Formula, Space group, System, Functional, Bulk modulus [GPa]
Cu4ReSeTe3, Cm, -, MACE-MPA-0 (machine-learned potential), 48
Hg2SiTe4, I-42m, -, MACE-MPA-0 (machine-learned potential), 16
Fe3Se2Sn, P63/mmc, -, rVV10, 53
Cu9GaSc2, P4/mmm, -, MACE-MPA-0 (machine-learned potential), 112
PdTe, F-43m, -, r²SCAN, 76
Ag9Pt, Pmmm, -, GFN1-xTB (tight binding), 121
CdHg2STe2, I-4m2, -, PET-MAD-S 1.6 (machine-learned potential), 43
Ge2O6Ti, P-31m, on the lattice of ZrGe2O6, GGA-PBEsol, 157
Na2MgSiS4, I-42m, on the lattice of Na2MgGeS4, GGA-PBEsol, 32
MnNi2Ga3, P4/mmm, on the lattice of MnNi2Al3, r²SCAN, 145
Al4AsInP4, I-4, -, GGA-PBEsol, 80
AlInMgTe4, I-4, -, r²SCAN, 27
Ga2NP, Pmn21, -, r²SCAN, 121
Ga2PAs, R-3m, -, r²SCAN, 74
Ge3PdRu5, Amm2, -, MACE-MPA-0 (machine-learned potential), 212
V7Si, I4/mmm, -, MACE-MPA-0 (machine-learned potential), 185